{"compound": "ordered Hf0.5Zr0.5O2", "space_group": "No. 7", "system": "La-Y pair (La_Zr–Y_Zr), polar orthorhombic phase, alternating Hf/Zr (001) layers, charge state -1, S = 1/2, approximately C1 symmetry", "method": "PBEsol on HSE06 geometries", "remark": "this charge is never the stable one", "sum of Hf atomic spin populations [electrons]": 0.00, "sum of La atomic spin populations [electrons]": 0.04, "sum of O atomic spin populations [electrons]": 0.97, "sum of Y atomic spin populations [electrons]": 0.00, "sum of Zr atomic spin populations [electrons]": -0.01}
{"compound": "monoclinic hafnium oxide", "space_group": "No. 14", "system": "N-Li pair (N_O–Li_i), net charge +1, electron spin 1/2, host O site with 3 bonds to Hf averaging 2.08 Å, symmetry close to C1", "method": "r2SCAN on HSE06 geometries", "remark": "this charge is never the stable one", "sum of Hf atomic spin populations [electrons]": -0.01, "sum of Li atomic spin populations [electrons]": 0.00, "sum of N atomic spin populations [electrons]": 0.82, "sum of O atomic spin populations [electrons]": 0.18}
{"compound": "alpha-quartz silica", "system": "Hf-Li pair (Hf_Si–Li_i), q = 0, S = 1/2, approximately C2 symmetry", "method": "DD-PBE0 on HSE06 geometries", "remark": "this charge is never the stable one", "sum of Hf atomic spin populations [electrons]": 0.64, "sum of Li atomic spin populations [electrons]": 0.01, "sum of O atomic spin populations [electrons]": 0.34, "sum of Si atomic spin populations [electrons]": 0.02}
{"compound": "beta-silicon nitride", "system": "Hf-Mg pair (Hf_Si–Mg_Si), -1 charge state, S = 1/2, symmetry close to Cs", "method": "r2SCAN on HSE06 geometries", "sum of Hf atomic spin populations [electrons]": -0.01, "sum of Mg atomic spin populations [electrons]": 0.00, "sum of N atomic spin populations [electrons]": 1.00, "sum of Si atomic spin populations [electrons]": 0.01}
{"compound": "zircon-type hafnium silicate", "system": "P-Y pair (P_Si–Y_Hf), q = -1, S = 1/2, approximately C1 symmetry", "method": "HSE06", "remark": "this charge is never the stable one", "sum of Hf atomic spin populations [electrons]": 0.03, "sum of O atomic spin populations [electrons]": 0.47, "sum of P atomic spin populations [electrons]": 0.48, "sum of Si atomic spin populations [electrons]": 0.01, "sum of Y atomic spin populations [electrons]": 0.00}
{"compound": "monoclinic zirconia", "system": "Hf-Nb pair (Hf_Zr–Nb_Zr), Q = -1, S = 1, ~C1", "method": "PBEsol on HSE06 geometries", "sum of Hf atomic spin populations [electrons]": 0.01, "sum of Nb atomic spin populations [electrons]": 1.25, "sum of O atomic spin populations [electrons]": 0.47, "sum of Zr atomic spin populations [electrons]": 0.28}